First-principles data

| Crystal | Symmetry | System | Functional | Remark | Result |
|---|---|---|---|---|---|
| amorphous In-Ga-Zn-O (In:Ga:Zn = 2:1:3) | - | Zn atom (with a share of the trapped electrons; neighbours O at 1.94, 2.03 and 2.05 Å; nearest metal In at 2.80 Å; 1.71 Å from the defect) at an O vacancy (charge 0; the missing O was bonded to 1 In, 1 Ga and 2 Zn; nearest metals Zn at 1.7 Å, In at 1.7 Å, Ga at 2.0 Å, Zn at 2.4 Å and Zn at 3.5 Å) | DFT-r2SCAN | not checked against measurements; a learned potential made the glass; it may ionize in a larger cell; includes a lasting rearrangement of the glass; with the core hole its sign may differ | initial-state Zn 1s binding-energy shift (relative to its element's mean in the defect-free film) 0.72 eV; initial-state Zn 1s binding-energy shift (relative to the same atom without the defect) 0.20 eV |
| the gas-phase dissociative electron attachment e⁻ + C2F3I → CF2CI + F⁻ | - | parent molecule: trifluoroiodoethylene | ωB97M-V//ωB97X-D3(BJ) | not checked against measurements | thermochemical threshold energy at 0 K 1.63 eV |
| H atom transfer from adsorbed Ta(C2H5)(CH3)3Cl to the Al-terminated Al3Ta(110) surface, leaving Ta(C2H4)(CH3)3Cl* | - | - | harmonic transition-state theory on rev-vdW-DF2 | this method missed its lab check on barriers; the barrier may be far too high, as the path may not begin at the reactant's lowest pose; further bonds break past the saddle | log10 of the forward rate constant in s⁻¹ (200 °C) 4.6; log10 of the forward rate constant in s⁻¹ (300 °C) 6.0; log10 of the forward rate constant in s⁻¹ (400 °C) 7.0; log10 of the backward rate constant in s⁻¹ (300 °C, per site at unit coverages) 8.6 |
| alpha-AlF3 | R-3c | As on F's site | r2SCAN with HSE06 band edges | the host's gap may be too narrow | transition level above valence band (+1/0) 5.45 eV; transition level below conduction band (+1/0) 5.06 eV; transition level above valence band (0/-1) 7.39 eV; transition level below conduction band (0/-1) 3.13 eV; transition level above valence band (-1/-2) 9.30 eV; transition level below conduction band (-1/-2) 1.22 eV |